When a surface Al atom (bonded to F and 4 O, and to Cl of the adsorbate; 1.8 Å below the adsorbate-free surface's top heavy atom) beside intact adsorbed HCl on amorphous Al₂O₃ surface at a coverage of 7.2 F atoms per nm² (adsorbed at a surface density of 0.90 × 10¹⁴ per cm²) is calculated with HSE06 ΔSCF on r²SCAN+rVV10 geometries (remark: its lab check passed, but had no case like this; one small patch, and a learned potential made the glass; the surface is metastable, as it has a lower form; its calibration, in a metal, may not carry over; a bond of the surface opens), the Al 2p3/2 binding energy (referenced to the vacuum level of the adsorbate-free surface, calibrated to one measured line) is 81.94 eV.
When a surface Al atom (bonded to 3 N, and to Cl of the adsorbate; level with the adsorbate-free surface's top heavy atom) beside intact adsorbed AlMe2Cl on AlN(101̄0) (clean surface) (adsorbed at a surface density of 1.08 × 10¹⁴ per cm²) is calculated with PBEsol ΔSCF on r²SCAN+rVV10 geometries (remark: its lab check passed, but had no case like this; its calibration, in a metal, may not carry over; at best metastable, as a reacted form is lower), the Al 2p3/2 binding energy (referenced to the vacuum level of the adsorbate-free surface, calibrated to one measured line) is 78.07 eV.